DFT results

Formula	System	Theory	Result
gaseous Au(CNMe)	name: (methyl isocyanide)gold	ωB97M-V without VV10//ωB97X-D3(BJ)	dipole moment 7.50 D
gaseous c-C4H6F2	name: 1,1-difluorocyclobutane	ωB97M-V without VV10//ωB97X-D3(BJ)	dipole moment 2.52 D; mean static electronic polarizability 7.25 Å³
gaseous Mo(C6H6)	name: (benzene)molybdenum	ωB97M-V without VV10//ωB97X-D3(BJ)	dipole moment 3.05 D
gaseous AlF3(OMe2)	-	PBE0-D3(BJ)	dipole moment 6.19 D; HOMO energy -9.91 eV; calculated HOMO-LUMO gap 9.35 eV; zero-point energy 238.0 kJ/mol; standard entropy at 298 K 397 J/(mol K); harmonic wavenumber of the strongest infrared band 873 cm-1
gaseous Hf(CH2SiMe3)(NMe2)3	-	PBE0-D3(BJ)	dipole moment 1.82 D; HOMO energy -6.13 eV; calculated HOMO-LUMO gap 5.79 eV; zero-point energy 998.1 kJ/mol; standard entropy at 298 K 714 J/(mol K); harmonic wavenumber of the strongest infrared band 2970 cm-1
gaseous BBr3(OMe2)	-	PBE0-D3(BJ)	dipole moment 6.06 D; HOMO energy -7.35 eV; calculated HOMO-LUMO gap 6.80 eV; zero-point energy 234.7 kJ/mol; standard entropy at 298 K 425 J/(mol K); harmonic wavenumber of the strongest infrared band 695 cm-1
gaseous As(SiH3)3	-	PBE0-D3(BJ)	dipole moment 0.21 D; HOMO energy -7.46 eV; calculated HOMO-LUMO gap 6.90 eV; zero-point energy 198.8 kJ/mol; standard entropy at 298 K 400 J/(mol K); harmonic wavenumber of the strongest infrared band 866 cm-1
gaseous GeCl3(Me-amd)	Me-amd: N,N'-dimethylacetamidinato	PBE0-D3(BJ)	dipole moment 7.22 D; HOMO energy -7.09 eV; calculated HOMO-LUMO gap 5.84 eV; zero-point energy 357.9 kJ/mol; standard entropy at 298 K 503 J/(mol K); harmonic wavenumber of the strongest infrared band 1539 cm-1